DFT results

formula  symmetry  experiment  functional  result
V5C3As2  R-3m  -  PBE  volumetric mass density 6.46 g/cm³; E_compound − E_competing phases 34 meV atom⁻¹; E_coh 6.15 eV/atom; D(EF) 0.70 per eV per atom
L12 Al3Sc  -  density 3.032 g/cm³ (X-ray density)  r2SCAN  volumetric mass density 3.06 g/cm³; E_compound − E_competing phases -83 meV atom⁻¹; E_coh 4.18 eV/atom; D(EF) 0.30 per eV per atom
RhPdLiF6  R3  -  PBE  volumetric mass density 4.65 g/cm³; E_compound − E_competing phases 22 meV atom⁻¹; E_coh 3.70 eV/atom
fluorite-type Al2Cu  Fm-3m  Al2Cu (I4/mcm): density 4.35 g/cm³  r2SCAN  volumetric mass density 4.14 g/cm³; E_compound − E_competing phases -51 meV atom⁻¹; E_coh 3.90 eV/atom; D(EF) 0.27 per eV per atom